Computed values

According to DFT (PBEsol), TaMo5 (Cmmm) (+2% biaxial strain in the (001) plane) (remark: doubtful) has an energy relative to the unstrained cell of 16.09 meV/atom.
According to PET-OMat-S (machine-learned potential), orthorhombic ordered Nb0.5Ta0.5Mo2 (Cmmm) (strained +4.5% in shear between [100] and [001]) has an energy relative to the unstrained cell of 12.62 meV/atom and a shear stress of 5.462 GPa.